Computed values

With HSE06, we obtain for a Sr substitutional on Zr (Sr_Zr) in m-zirconium(IV) oxide (charge -1, spin 1/2, about C1 symmetry, nucleus: Zr with 7 O at 1.98 to 2.34 Å, 2.11 Å from the atom with the most spin) (remark: this charge is never the stable one; the isotropic part is numerically unsure by about 3 MHz; the isotropic part lacks core polarization) a principal ⁹¹Zr hyperfine value (smallest in size) of 11.8 MHz, a principal ⁹¹Zr hyperfine value (middle in size) of 14.1 MHz and a principal ⁹¹Zr hyperfine value (largest in size) of 15.7 MHz.